| compound | symmetry | functional | remark | result |
|---|---|---|---|---|
| LaZrSbO6 | P312 | HSE | doubtful | hole conductivity effective mass (directional harmonic mean) 2.242 mₑ |
| ordered In0.2Ga0.8P0.8As0.2 | Cm | SCAN+rVV10 | - | hole conductivity effective mass (directional harmonic mean) 0.194 mₑ |
| CsNaMgO2 | C2/c | r²SCAN | doubtful | hole conductivity effective mass (directional harmonic mean) 3.269 mₑ |
| ordered Cd2SnSe0.5S3.5 | Pm | r²SCAN | - | hole conductivity effective mass (directional harmonic mean) 0.870 mₑ; ΔE_mix vs. I-42m Cd2SnSe4 and I-42m Cd2SnS4 1.336 meV/atom |
| KCdFBrCl | Pm | PBEsol+D3 | doubtful | hole conductivity effective mass (directional harmonic mean) 1.278 mₑ |
| ordered Ag2CdSiSe0.5S0.5Te3 | P1 | r²SCAN | - | hole conductivity effective mass (directional harmonic mean) 0.335 mₑ; ΔE_mix vs. P1 Ag2CdSiSTe3 and P1 Ag2CdSiSeTe3 -3.351 meV/atom |
| BaCuBiSe3 | P2_1/m | AM05 | doubtful | hole conductivity effective mass (directional harmonic mean) 1.320 mₑ |
| CoTeI | P2_1/m | TASK | - | hole conductivity effective mass (directional harmonic mean) 1.320 mₑ |
| TlInTiF6 | Cm | GGA-PBEsol | - | hole conductivity effective mass (directional harmonic mean) 1.858 mₑ; G_VRH 6.84 GPa; Hill-averaged Young's modulus 18.56 GPa; Poisson's ratio (Voigt–Reuss–Hill average) 0.357; polycrystalline longitudinal sound velocity 2.366 km s⁻¹ |
| BaCaCdAs2 | Cmc2_1 | BLYP | - | hole conductivity effective mass (directional harmonic mean) 0.235 mₑ |
| Cs2Ga2P2O | C2/m | WC | - | hole conductivity effective mass (directional harmonic mean) 1.555 mₑ |
| Cs2GeBr3Cl2I | Cm | HSE | - | hole conductivity effective mass (directional harmonic mean) 1.075 mₑ; ΔE_mix vs. I4mm Cs2GeCl5I and I4mm Cs2GeBr5I 1.503 meV/atom |